Computed values

| Compound | Space group | System | Functional | Remark | Result |
|---|---|---|---|---|---|
| GeMn2 | P6_3/mmc, No. 194 | - | r2SCAN | - | volume 14 Å³ per atom |
| La7N14SrZr6 | R-3, No. 148 | - | r2SCAN | - | shear modulus G 104 GPa; modulus of elasticity in tension 260 GPa |
| MgSn(CO3)2 | R-3 | - | HSE06 | - | volume 12 Å³ per atom |
| La6Ir3O | Cmc21 | - | r2SCAN | - | bulk modulus K 64 GPa |
| (001)-oriented GaInPdYb surface | Pnma, No. 62 | - | RPBE | - | ΔE_H (RPBE) -0.10 eV |
| ordered Mg0.25Cd0.75Se | P-43m, No. 215 | - | r²SCAN+rVV10 | - | shear modulus G 15 GPa; modulus of elasticity in tension 41 GPa |
| Hf3O3Sc2 | P6_3/mmc, No. 194 | - | r2SCAN | - | magnetization M 0.0 μB/atom |
| B9LiNa3Si3 | R-3m, No. 166 | - | r2SCAN | - | surface area fraction of the dominant form on the equilibrium crystal shape 72 %; degree of flatness of the equilibrium particle shape 5.19; elongation of the equilibrium crystal habit 1; sphericity of the equilibrium crystal shape 0.61 |
| Hf4Nb8Sb8Si12Te4Tl | I4/mmm, No. 139 | - | r²SCAN+rVV10 | the magnetic order is undecided | magnetization M 0.0 μB/atom |
| (0001)-oriented Au3Pt13Zr4 surface | P-3m1, No. 164 | - | PBEsol | - | surface formation energy 1.1 J m⁻² |
| sudburyite (PdSb) | P63/mmc | (11-20) surface | r2SCAN | - | vacuum work function 4.8 eV |
| Ag6Cl12Rb | R-3, No. 148 | - | r²SCAN+rVV10 | - | bulk modulus K 23 GPa |
| B8Sn2Ti5 | P-6m2, No. 187 | - | r2SCAN | - | average surface energy γ_avg of the Wulff particle 1.40 J m⁻²; surface area fraction of the dominant form on the equilibrium crystal shape 64 %; degree of flatness of the equilibrium particle shape 3.48; elongation of the equilibrium crystal habit 1; sphericity of the equilibrium crystal shape 0.71; E_form (5 nm NP) -0.739 eV atom⁻¹ |
| (001)-oriented HfPt5Si surface | P4/mmm, No. 123 | - | r2SCAN | - | vacuum work function 4.8 eV |
| (102)-oriented Bi2CoIrSe2 surface | P2_1, No. 4 | - | r2SCAN | - | r2SCAN molecular adsorption energy of H2 -0.15 eV |
| MgO8Rh3Tl2 | P6_3/mmc, No. 194 | - | r2SCAN | - | E_form -1.1 eV atom⁻¹ |
| As14In19Te7 | P31m, No. 157 | - | r²SCAN+rVV10 | - | E_form -0.3 eV atom⁻¹ |
| CoGeO6Sr2 | P4/mmm, No. 123 | - | r2SCAN | - | volume 11 Å³ per atom |
| Ta5Ge3 | I4/mcm | (101) surface | r2SCAN | - | surface formation energy 1.9 J m⁻² |
| Cu2Ti3O7 | P21/c | - | HSE06 | - | calculated electronic band gap 2.6 eV |
| NaSb2Ta7W10 | P4/mmm, No. 123 | - | r2SCAN | - | E_form -0.1 eV atom⁻¹ |
| Ge2TiW5 | Pmma, No. 51 | - | r2SCAN | - | ρ 14.80 g cm⁻³; formation energy with respect to competing phases 139 meV per atom; energy of cohesion 6.57 eV atom⁻¹; electronic density of states at the Fermi level N(EF) 0.44 per eV per atom |
| WAlSi | Fdd2 | - | r2SCAN | - | bulk modulus K 205 GPa |
| Mg5O17Si3WZn3 | P1, No. 1 | - | r2SCAN | - | shear modulus G 54 GPa; modulus of elasticity in tension 134 GPa |